Simulation summary

formula	symmetry	system	method	remark	result
the gas-phase dissociation CrOF3⁺ → CrOF2 + F⁺	-	-	ωB97M-V//ωB97X-D3(BJ)	not checked against measurements; unsure, as CCSD(T) disagrees; the double hybrid and the other functionals disagree	0 K dissociation energy 9.28 eV
alpha-Al2O3	R-3c	F on O's site, charge 0, spin 1/2, about C2 symmetry, nucleus: Al with 6 O at 1.86 to 1.99 Å, 3.51 Å from the atom with the most spin, mean of 2 alike	DD-PBE0 on HSE06 geometries	this charge is never the stable one	²⁷Al quadrupolar coupling constant 2.09 MHz; local spin population from Voronoi analysis 0.003 electrons
dimer-reconstructed Si(100)-(2×1) surface with each dimer atom capped by one F	-	etch step F2(g) → F (on a further Si) + F (on its neighbour Ge and a further Si), with the surface's Ge-Si parted (the first reaction of F2 near the Si-Ge dimer bond of (*Ge)2(*GeF)SiF; Ge in place of three of the site's Si neighbours), 1.18 nm² cell	r²SCAN+rVV10	this method missed its lab check on barriers; another bond may react more easily	forward activation barrier starting from the adsorbed reactant 0.06 eV; E$_{TS}$ relative to the separated reactants -0.14 eV; reverse barrier 5.72 eV; largest cumulative energy rise between any state and a later one on the reaction pathway 0.06 eV
the gas-phase dissociation SbHBr2 → SbBr2 + H	-	-	r²SCAN-D4//ωB97X-D3(BJ)	not checked against measurements	0 K bond dissociation energy 2.48 eV